We ran r2SCAN on Sc3SnCN in P-3m1 and found that its quadrupole coupling size (N) is 0.066 MHz and its highest NQR line (N) is 0.050 MHz.
We ran r2SCAN+rVV10 on LaAuTe2 in Pm and found that its band centre from the valence band top (filled shells, Te 5s) is -11.08 eV, its electrons per atom (filled shells, Te 5p) is 4.4 and its band centre from the valence band top (filled shells, Te 5p) is -2.44 eV.
We ran r2SCAN+U on Ba3CoSb2O9 in P-3m1 and found that its Curie Weiss temperature is -63 K.
We ran r2SCAN on VFe3As4 in Pm and found that its nearest neighbours (Fe–As) is 2.36 Å and its nearest neighbours (V–As) is 2.44 Å.
We ran r2SCAN on Au1 Ge1 V6 in No. 200 and found that its nearest neighbours (V–V) is 2.38 Å, its nearest neighbours (V–Ge) is 2.70 Å and its nearest neighbours (V–Au) is 2.71 Å.
When C2 P1 Sn1 Ti4 in No. 187 is calculated with r2SCAN, the nearest neighbours (Ti–C) is 2.13 Å, the nearest neighbours (Ti–P) is 2.50 Å and the nearest neighbours (Ti–Sn) is 2.96 Å.
We ran r2SCAN on Co3 Sc2 Ta1 in No. 65 and found that its volume is 15.1 Å³/atom.
When Ca3 Pd1 Sr1 in No. 31 is calculated with r2SCAN+rVV10, the volume is 38.3 Å³/atom.
When D03 YMg3 is calculated with r2SCAN, the electrons per atom (filled shells, Y 4d) is 3.1 and the band centre from the Fermi level (filled shells, Y 4d) is -1.41 eV.
We ran r2SCAN on Ag1 Ca2 Ge3 Pt4 in No. 115 and found that its mean Bader charge (Ca) is 1.47 e, its mean Bader charge (Pt) is -0.98 e, its mean Bader charge (Ag) is -0.02 e and its mean Bader charge (Ge) is 0.33 e.
We ran r2SCAN on Hf1 N4 Sc5 in No. 12 and found that its elastic constant (C44) is 78.0 GPa, its elastic constant (C55) is 107 GPa, its elastic constant (C66) is 125 GPa, its elastic constant (C15) is -13.2 GPa, its elastic constant (C25) is 1.7 GPa and its elastic constant (C35) is 3.6 GPa.
We ran r2SCAN+U on Ba1 Cr4 O12 Sb2 in No. 87 and found that its mean Bader charge (Ba) is 1.70 e, its mean Bader charge (Cr) is 1.89 e, its mean Bader charge (Sb) is 3.04 e and its mean Bader charge (O) is -1.28 e.